With r²SCAN+rVV10, we obtain for Cu6Pd3Te5 [I4/mmm] a modulus of rigidity (G) of 25 GPa and a Young's modulus of 69 GPa. With r²SCAN+U, we obtain for Cs2Ni2W3O12 [P213] a modulus of rigidity (G) of 32 GPa and a Young's modulus of 79 GPa. Calculations on CsPrZnS3 [Cmcm] with r²SCAN+rVV10 yield a modulus of rigidity (G) of 17.2 GPa and a Young's modulus of 43.3 GPa. Calculations on Pb25Mg7Se8S24 [R3m] with r²SCAN+rVV10 yield a modulus of rigidity (G) of 30 GPa and a Young's modulus of 76 GPa. With DFT (r2SCAN), we obtain for Si2CTe [P-421m] a modulus of rigidity (G) of 32 GPa and a Young's modulus of 74 GPa. With DFT (r2SCAN), we obtain for ScCu2Si2 [I4/mmm] a modulus of rigidity (G) of 75 GPa and a Young's modulus of 189 GPa. With r²SCAN+rVV10, we obtain for shcherbinaite (vanadium pentoxide) a modulus of rigidity (G) of 40 GPa and a Young's modulus of 102 GPa. Calculations on MnFeAl4N6 [R3m] with DFT (r2SCAN) yield a modulus of rigidity (G) of 95 GPa and a Young's modulus of 245 GPa.